First-principles data

CoNi₄AlSi₄ [Cmmm, #65] | DFT (PBEsol) | Si–neighbour distance averaged over the 8 closest atoms: 2.414 Å
Ti₄Al₃Si₅ [Cm, #8] | DFT (PBEsol) | Si–neighbour distance averaged over the 8 closest atoms: 2.630 Å | Al–neighbour distance averaged over the 8 closest atoms: 2.650 Å
PtPdNi2Si4 [Pm] | DFT (PBEsol) | Si–neighbour distance averaged over the 8 closest atoms: 2.501 Å
Ir₂PdNiSi₂Ge₂ [Pm, #6] | DFT (PBEsol) | Si–neighbour distance averaged over the 8 closest atoms: 2.565 Å | Ge–neighbour distance averaged over the 8 closest atoms: 2.569 Å